Simulation summary

Task: estimate the r2SCAN result for AcOH (110) in F-43m (6.2 Å thick).
Answer: electron affinity 0.67 eV

Task: estimate the HSE06+D3 result for a freestanding sheet of BiSc2SbTe6 in Pm (1 layer thick) (remark: doubtful).
Answer: electron affinity 3.36 eV

Q: What does rVV10 give for a freestanding sheet of NbSe2Cl2 in P-1 (1 layer thick)?
A: The electron affinity is 4.35 eV.

Q: What does LDA give for a freestanding sheet of LuSbI6 in C2 (3 ML)?
A: The electron affinity is 3.84 eV.

Q: What does PBEsol+D3 give for ordered Cd0.25Zn0.75Te (11-20) in R3m (6.5 Å thick)?
A: The electron affinity is 3.46 eV.

Q: What does r2SCAN+rVV10 give for AlIn2AsSb2 (100) in I-4m2 (4.4 Å thick)?
A: The electron affinity is 3.86 eV.

Q: What does vdW-DF3-opt1 give for Hg4CdS2Se3 (100) in I-4m2 (8.5 Å thick)?
A: The electron affinity is 4.96 eV.

Q: What does HSE06 give for a (010) slab of PbS2 (thickness ~10 Å, Sn replacing the outermost Pb atoms)?
A: The electron affinity is 3.70 eV.

Q: What does MS1 give for a sheet of NiSe2?
A: The electron affinity is 4.74 eV.

Task: estimate the SG4 result for GeSi5 (001) in P2/c (H-terminated 16.4 Å slab) (remark: doubtful: the cell's symmetry or starting geometry may have kept it from a lower structure).
Answer: electron affinity 3.98 eV

Q: What does HSE06 give for Al2InBAs4 (11-20) in R3m (5.9 Å thick)?
A: The electron affinity is 4.40 eV.

Q: What does HSE03 give for a Sb_{Pb} center in a sheet of PbFAt (1 of 8 replaced) (remark: doubtful)?
A: The electron affinity is 4.20 eV.

Task: estimate the r2SCAN result for a (11-20) film of KYbS2 (about 8 Å thick, with Rb for the outermost K) (remark: 4f levels left out).
Answer: electron affinity 1.81 eV

Q: What does PBEsol give for chalcopyrite InAgSe2 (110) in I-42d (8.6 Å thick)?
A: The electron affinity is 4.55 eV.

Task: estimate the MS-PBEl result for Ba2SbSnP (010) in P21/m (9.2 Å thick).
Answer: electron affinity 2.42 eV

Q: What does PBEsol give for the (11-20) surface of BaIrPdO6 in P312 (7.8 Å film)?
A: The electron affinity is 5.74 eV.

Q: What does PBEsol give for ordered Zr0.5Ti0.5O2 (110) in I41md (4.7 Å thick)?
A: The electron affinity is 3.90 eV.

Task: estimate the HSE06 result for Cd3MgSTe3 (11-20) in R3m (11.2 Å thick).
Answer: electron affinity 3.73 eV

Task: estimate the HSE06 result for TiLiSi2O6 pyroxene (110) (12.6 Å thick).
Answer: electron affinity 2.42 eV

Q: What does LDA give for Ga2In2S5Se (100) in C2 (4.6 Å thick)?
A: The electron affinity is 5.48 eV.

Task: estimate the HSEsol result for a freestanding sheet of RhTeCl in C2/m (1 layer thick).
Answer: electron affinity 4.21 eV

Task: estimate the HLE17 result for CoAgK2H6 (11-20) in P-3m1 (8.4 Å thick).
Answer: electron affinity 2.87 eV

Q: What does r2SCAN give for NbCaO4 (110) in P-1 (7.5 Å thick)?
A: The electron affinity is 2.78 eV.

Q: What does EV93 give for the (010) surface of RbLiO in Pnma (8.7 Å film)?
A: The electron affinity is 1.34 eV.

Task: estimate the HSE06 result for a (100) slab of CsHSe (thickness: approx. 10 Å, indexing: ordered cell, substitution: Tl for outermost Cs).
Answer: electron affinity 2.38 eV

Task: estimate the HSE06 result for AlInPAs (010) in Pmm2 (10.2 Å thick).
Answer: electron affinity 4.11 eV

Task: estimate the r2SCAN result for the (010) surface of In2Al3P3As2 in Cm (8.1 Å film).
Answer: electron affinity 4.03 eV

Q: What does PBEsol give for AlGa3InP5 (100) in Imm2 (5.9 Å thick)?
A: The electron affinity is 5.10 eV.

Q: What does optPBE-vdW give for a Cl_{S} center (site 1 of 2) in a sheet of TiS2I2 (1 of 12 replaced) (remark: doubtful)?
A: The electron affinity is 5.37 eV.

Q: What does LDA give for Zn3HgBe2S6 (100) in C2 (5.6 Å thick)?
A: The electron affinity is 3.95 eV.

Task: estimate the r2SCAN result for the (100) surface of B2NP in P-4m2 (10.1 Å film).
Answer: electron affinity 4.85 eV

Task: estimate the HSE12 result for a S_{Se} center (site 2 of 4) in a sheet of Mo2WSe4Te2 (1 of 12 replaced) (remark: doubtful).
Answer: electron affinity 3.81 eV